| Crystal | Space group | Case | Functional | Remark | Result |
|---|---|---|---|---|---|
| orthorhombic SrMg₂Li₆ | Immm, #71 | - | PBEsol | - | volume per atom 25 Å3/atom |
| orthorhombic PtAgCuAl | Pmmm, #47 | - | HSE06 | - | theoretical band gap 0.0 eV |
| Mg3SeTe2 | P-3m1 | - | HSE06 | doubtful: it includes the strain energy of another functional's geometry | E_f -1.1 eV per atom |
| trigonal YSc₄InN₆ | P3m1, #156 | - | PBEsol | without LO-TO splitting | highest phonon wavenumber at q = 0 (without LO–TO splitting) 620 cm^-1 |
| rhombohedral TaNb₆Co₆ | R3̄m, #166 | (101̄0) biaxial strain, ε = +0.75% | r2SCAN | - | lattice parameter c 26.02 angstrom; mass density 9.807 g cm⁻³; mean distance to the closest neighbouring atom 2.536 angstrom; minimum first-shell distance around Ta 2.511 angstrom; longest Ta–X distance (X = first-shell neighbor) 2.515 angstrom; strain along the (101̄0) plane normal -0.533 % |
| monoclinic MgLaAu₂Zn₂ | C2/m, #12 | - | PBEsol | doubtful: it relaxed to a cell whose proportions differ from the given one's by over 8% | E_f -0.6 eV per atom |
| monoclinic In₂Ga₂P₃Sb | Cm, #8 | - | SevenNet-0 (machine-learned potential) | - | bulk modulus K 49 GPa |
| orthorhombic SrCaMg₂Ag₄ | Pmm2, #25 | - | r2SCAN | - | longest Ca–X distance (X = first-shell neighbor) 3.914 angstrom |